DFT results

ZrHfO4 (space group Pc, #7), defect pair of a tungsten atom occupying a hafnium lattice site and a zirconium vacancy (W_Hf–V_Zr), ferroelectric orthorhombic phase with alternating (001) planes of Hf and Zr, q = -3, S = 1/2, near-C1 symmetry
functional: DD-PBE0 on HSE06 geometries
net spin on all the Hf atoms: 0.01 electrons
net spin on all the O atoms: 0.20 electrons
net spin on all the W atoms: 0.76 electrons
net spin on all the Zr atoms: 0.03 electrons

monoclinic HfO2 (space group P21/c), C on O's site next to interstitial Li, charge 0, spin 1/2, on the O site with 4 Hf at a mean 2.20 Å, about C1 symmetry, nucleus: O with 3 Hf at 2.04 to 2.15 Å, 2.9 Å from the atom with the most spin
functional: PBEsol on HSE06 geometries
isotropic ¹⁷O hyperfine coupling a: -7.50 MHz
axial ¹⁷O hyperfine coupling b (A∥ = a + 2b): -5.13 MHz
net spin on the atom (in its Voronoi cell): 0.035 electrons

the aqueous cleavage of the Ge-O bond of Ge(SiH3)3-OH (a cluster model of SiGe) by H3PO4, 3 further explicit waters, etchant at 1 mol/L, direct path with no adduct
functional: r2SCAN-D4/SMD//B3LYP-D4
remark: this method missed its lab check
Gibbs energy barrier at 25 °C (largest rise from the reactants or any minimum reached first): 46.8 kJ/mol
log10 of the Eyring rate per bond in s⁻¹ (25 °C, 1 mol/L of etchant): 4.6

O on N's site with added H near the interface of Al2O3 on GaN(0001), at a depth of 4.1 Å in GaN, measured from interface 1 between its Ga face (0001) and Al2O3
functional: HSE06
remark: one site in one model; the passivant doesn't stay bonded at the defect
net spin moment (charge state 0): 0.00 μB

combined attack of HF and H3O⁺ on a MoO2(OH)-OMoO2OH cluster representing MoO3 with Mo–O bond rupture in aqueous medium, 3 additional explicit water molecules, 1 M preassociated etchant, incoming ligand binds to the metal first
functional: B3LYP-D4/C-PCM
remark: this method missed its lab check; rough, as its top isn't a saddle; the metal has fewer neighbors than in many solids, so may react far more easily than its film; the metal may hold too few waters; ωB97M-V's barriers on metals are below measured ones; forms with a further bridge, which can be much lower, were left out
Gibbs energy rise at 25 °C (between the two points that set ωB97M-V's barrier): 42.0 kJ/mol

beta-Ga2O3, rhodium atom occupying a gallium lattice site (Rh_Ga), charge +1, spin 1/2, on the Ga site with 6 O at a mean 2.00 Å, about Cs symmetry, nucleus: O with 2 Ga at 1.86 to 1.98 Å and 1 Rh at 1.97 Å, 1.97 Å from the atom with the most spin, mean of 2 alike
functional: HSE06
principal ¹⁷O hyperfine value (smallest in size): 0.83 MHz
principal ¹⁷O hyperfine value (middle in size): 3.73 MHz
principal ¹⁷O hyperfine value (largest in size): -22.5 MHz
core-polarization part of the isotropic ¹⁷O hyperfine coupling: 5.23 MHz

bare rutile SnO2(110), ordered monolayer of the phosphonic acid C12H27O3P (R-PO(OH)2 → RPO3H* + H*, R = dodecyl, H* on a surface anion), 2.33 molecules per nm², 1 per cell
functional: r2SCAN+rVV10 on rev-vdW-DF2 geometries
remark: this kind of calculation missed its lab check; sensitive to the slab's thickness; such changes were mostly too negative; protons moved, so the layer isn't quite the equation's product
change in work function on coating (the step in the vacuum level, with no band bending): -1.27 eV

Ta_Sc at the Σ5 (310)[001] STGB in L1₂ Al3Sc, most stable site, solute coverage of 1 atom per 1.06 nm²
functional: r2SCAN
shortest Ta-Al distance from the solute: 2.78 Å
shortest Ta-Sc distance from the solute: 3.44 Å
Bader charge of the Ta solute: -0.77 e
Voronoi volume of the Ta solute: 16.7 Å³